formula; system; theory; remark; ⁴⁵Sc hyperfine tensor eigenvalue closest to zero [MHz]; intermediate-magnitude principal value of the ⁴⁵Sc hyperfine tensor [MHz]; principal ⁴⁵Sc hyperfine coupling constant (largest in magnitude) [MHz]; ⁴⁵Sc contact hyperfine coupling due to core spin polarization [MHz]
4H-SiC; Sc-Ga pair (Sc_{Si}–Ga_{Si}), 4H polytype, charge -1, spin 1/2, on the hexagonal site of Si and the quasi-cubic site of Si, about Cs symmetry, nucleus: Sc with 4 C at 2.10 to 2.17 Å, part of the defect, 2.12 Å from the atom with the most spin; HSE06; transition-metal guests' couplings missed their lab check; 12.9; 18.8; 115; -16.1